Simulation summary

orthorhombic intermetallic Fe2CoPt [Pmmm] / SevenNet-0 (machine-learned potential) / bulk modulus B 147 GPa
hexagonal gallium niobium carbide (GaNbC2) [P6_3mc] / PET-OMat-S (machine-learned potential) / bulk modulus B 146 GPa
TaNb4N5 [R-3m] / PET-OMAD-S (machine-learned potential) / bulk modulus B 337 GPa
Na2CoSnO4 [C2/m] / PET-OMat-S (machine-learned potential) / bulk modulus B 98 GPa
orthorhombic tantalum tungsten sulfide (Ta3WS8) [Cmmm] / PET-OMAD-S (machine-learned potential) / bulk modulus B 125 GPa
RuTe2 [Pa-3] / GGA-PBE / bulk modulus B 114 GPa
orthorhombic zinc vanadium chromium oxide (ZnVCrO4) [Imma] / PET-OMat-S (machine-learned potential) / bulk modulus B 166 GPa
tetragonal ordered In0.5Sc0.5N [P4/mmm] / SevenNet-l3i5 (machine-learned potential) / bulk modulus B 177 GPa
wurtzite MgO [P63mc] / GGA-PBEsol / bulk modulus B 114 GPa [experiment: MgO (periclase, Fm-3m): bulk modulus = 160.3 GPa]
orthorhombic ordered MoGe0.5Si1.5 [Aem2] / PET-OMAD-S (machine-learned potential) / bulk modulus B 194 GPa
BaCaHf2O6 [Pmm2] / CHGNet 0.3.0 (machine-learned potential) / bulk modulus B 139 GPa
tetragonal hafnium tantalum carbide (HfTaC2) [P4/mmm] / GGA-PBEsol / bulk modulus B 301 GPa
monoclinic intermetallic ZnIn [C2/m] / PET-OMAD-S (machine-learned potential) / bulk modulus B 52 GPa
rhombohedral ordered Ga0.75Al0.25N [R-3m] / r²SCAN / bulk modulus B 253 GPa
rhombohedral ordered AlP0.5As0.5 [R3m] / MACE-MPA-0+D3(BJ) (machine-learned potential) / bulk modulus B 96 GPa
rhombohedral scandium bismuth aluminum oxide (Sc2BiAlO6) [R3] / SevenNet-0 (machine-learned potential) / bulk modulus B 152 GPa